{"formula": "NiPdPtFe", "sg": "Pmmm", "case": "under biaxial strain of -1.2% in the (010) plane", "xc": "PBE", "magnetization M [Bohr magnetons per atom]": 1.17}
{"formula": "Hf3WO8", "sg": "P-4m2", "xc": "r2SCAN", "remark": "doubtful: it includes the strain energy of another functional's geometry", "formation energy [eV per atom]": -3.27}
{"formula": "ordered W₀.₅Mo₀.₅O₃", "case": "atomically thin sheet", "xc": "HSEsol", "remark": "doubtful", "IP [eV]": 9.19}
{"formula": "Al₂CuTi", "sg": "P4/mmm", "xc": "PBEsol", "mean density of states in a window of roughly ±0.2 eV centred on E_F [states/eV per atom]": 0.453, "mean Fermi velocity ⟨v_F⟩ [10⁵ m/s]": 4.594, "unscreened plasma energy averaged over polarisation directions [eV]": 4.525, "ħω_p,ab [eV]": 4.213, "intraband plasma energy for polarisation parallel to the c axis [eV]": 5.090, "mean ρ_0 × λ over crystal directions [10⁻¹⁶ Ω m²]": 13.12}
{"formula": "InIrPt₂", "sg": "P4/mmm", "xc": "PBEsol", "remark": "without LO-TO splitting", "ω_max(Γ) [1/cm]": 199}
{"formula": "MgLi2", "sg": "Fd-3m", "xc": "rVV10", "mean density of states in a window of roughly ±0.2 eV centred on E_F [states/eV per atom]": 0.521}
{"formula": "LiLaSn2O6", "sg": "Fm-3m", "xc": "PBE", "frequency of the lowest Γ-point optical mode (negative values denote imaginary frequencies) [1/cm]": -245.5, "mean electronic dielectric constant ε_∞": 4.586, "isotropically averaged refractive index n(λ → ∞)": 2.141, "optical anisotropy Δn (n_e − n_o)": 0.000}
{"formula": "V4P2O", "sg": "P-6m2", "xc": "r2SCAN", "formation energy [eV per atom]": -0.90}